Calculated properties

Task: estimate the WC result for Ir_Ru in FeSi-type RuSi (25% Ir) (remark: doubtful).
Answer: net spin moment of the cell 0.417 μB and largest spin moment on one atom 0.111 μB

Task: estimate the r2SCAN meta-GGA result for neutral Rh_i in intermetallic ZrRhAl5 [No. 123] (28-atom cell, from the pure elements).
Answer: defect formation energy -1.4 eV